First-principles data

crystal & symmetry & functional & remark & result \\
\hline
ZrTeSe4 & P2/m & r2SCAN+rVV10 & - & phonon contribution to the Helmholtz free energy (T = 50 K) 23 meV atom⁻¹; phonon contribution to the Helmholtz free energy (T = 100 K) 17 meV atom⁻¹; phonon contribution to the Helmholtz free energy (T = 200 K) -8 meV atom⁻¹; phonon contribution to the Helmholtz free energy (T = 298 K) -44 meV atom⁻¹; phonon contribution to the Helmholtz free energy (T = 600 K) -199 meV atom⁻¹; phonon contribution to the Helmholtz free energy (T = 1000 K) -464 meV atom⁻¹ \\
La3BiTe3 & R-3 & r2SCAN + spin-orbit coupling & The undoped crystal's own electrons and holes change the coefficient by 10 μV/K or more up to 10¹⁹ per cm³ at 600 K and up to 10²⁰ at 900 K, and the second set's often at heavier doping and lower temperature too. Those values, of which some even have their sign reversed, hang on the gap, and on giving electrons and holes the same relaxation time. r2SCAN usually makes a gap too narrow. HSE06 gives these bands a gap of 0.49 eV & S$_{undoped}$(300 K) -98 μV/K; S$_{undoped}$(600 K) -75 μV/K; S$_{undoped}$(900 K) -82 μV/K \\